Calculated properties

compound; system; functional; remark; result
Si on C's site near the interface of nitrided SiO2 on the polar faces of 4H-SiC; 0.7 Å into the 4H-SiC from interface 1, the Si face, (0001), of 4H-SiC against nitrided SiO2, at a site bonded to 4 Si; r2SCAN meta-GGA; "one site in one model; includes a wider rearrangement of the stack; its rebonding leaves an atom further out short of a bond; not converged with the cell's size; the same calculation in HSE06 missed its lab check"; effective U for charge state +3 -1.12 eV
single-layer MoS2 with an amorphous Al2O3 overlayer; "S atom (bonded to 3 Mo at 2.35 to 2.36 Å; 3.1 Å from the defect's centre; 1.5 Å into the monolayer MoS2 from the other interface) at an S vacancy (charge 0; 1.6 Å into the monolayer MoS2 from the interface) in a stack"; PBEsol ΔSCF on HSE06+D3(BJ) geometries; "atoms' shifts narrowly missed their lab check; one small model of the interface"; "S 2p CLS referenced to the mean line inside the monolayer MoS2 without the defect 0.02 eV; initial-state part of the S 2p shift (relative to the mean line inside the monolayer MoS2 without the defect) -0.08 eV; final-state (screening) part of the S 2p shift (relative to the mean line inside the monolayer MoS2 without the defect) 0.10 eV"
4H-silicon carbide; C_Si–Cl_C, C on h and Si on k, m = 1 μB at charge +2, m = 0 μB at charge +1, q = +2 in a metastable configuration; r2SCAN + one-dimensional multiphonon theory with HSE06 coupling; such values missed their lab check badly, and real capture can be far faster; direct multiphonon-emission cross section for valence-band hole capture at 300 K, q = +1 3e-21 cm²
gas-phase proton-transfer reaction Al(CH3)2(NH2) + NH3 → Al(CH3)(NH2)2 + CH4; -; PBE0-D3(BJ)//ωB97X-D3(BJ); -; heat of reaction ΔH at 298 K -86.1 kJ mol⁻¹